Crystal, Symmetry, System, Functional, Remark, Result
Pb4SnS2Se3, No. 166, -, r2SCAN+rVV10, doubtful, direction-averaged hole mass mh (harmonic mean) 0.111 m₀
C3H9ClSi, No. 11, -, HSE06+D3, doubtful, direction-averaged hole mass mh (harmonic mean) 2.144 m₀
LiZnSeH, R-3m, -, PBEsol, -, direction-averaged hole mass mh (harmonic mean) 0.479 m₀
C14H26NiO6, No. 2, -, LDA+U, doubtful, direction-averaged hole mass mh (harmonic mean) 4.533 m₀
Zn2SnGeO6, No. 146, -, TASK, -, direction-averaged hole mass mh (harmonic mean) 2.808 m₀
Zr2N2Te, No. 71, -, mBJ, -, direction-averaged hole mass mh (harmonic mean) 0.749 m₀
BaPb3O4, Cmmm, -, vdW-DF2, doubtful, direction-averaged hole mass mh (harmonic mean) 0.240 m₀
Ga4Al3As7, No. 146, at p = 2 GPa, SOGGA, -, direction-averaged hole mass mh (harmonic mean) 0.168 m₀
Ca2ZrSnS6, No. 14, "(001) biaxial strain, ε = +1.6%", PBEsol, -, direction-averaged hole mass mh (harmonic mean) 0.529 m₀; energy difference ΔE with respect to the unstrained lattice 4.354 meV/atom; mean in-plane stress (negative in compression) 2.049 GPa
NaSr2Fe2N3, No. 15, -3% [100] uniaxial strain, r2SCAN, doubtful, direction-averaged hole mass mh (harmonic mean) 1.224 m₀
BeMg3S4, No. 215, -, AK13, doubtful, direction-averaged hole mass mh (harmonic mean) 1.088 m₀
Ag2Ge4O9, No. 29, -, r2SCAN, doubtful, direction-averaged hole mass mh (harmonic mean) 6.664 m₀